Calculated properties

| Formula | Symmetry | Method | Remark | Mean electron mass [electron masses] |
|---|---|---|---|---|
| Y2Se3 | R-3c | DFT (PBEsol) | - | 0.82 |
| Zn₅CdTe₅Se | Cm, no. 8 | DFT (PBEsol) | - | 0.08 |
| K₆OTe₂ | Fm-3m, no. 225 | hybrid DFT (HSE06) | - | 0.31 |
| B₂CS | I-42d, no. 122 | DFT (r2SCAN) | - | 0.35 |
| Si3GeS4Se4 | P1 | DFT (LDA) | - | 0.80 |
| FrNa₂AsS₄ | I-42m, no. 121 | DFT (r2SCAN) | - | 0.90 |
| Al6NP5 | P3m1 | DFT (PBEsol) | - | 0.24 |
| ScAs3Te6 | R3m | vdW-DF-cx | doubtful | 0.11 |